Q: What does PBE+D3(BJ) give for TiSnS₃Se (P3m1)?
A: The E_form is -0.89 eV per atom.

Task: estimate the DFT (r2SCAN) result for NbSiCSn (P3m1).
Answer: mean atomic volume 18.5 Å³/atom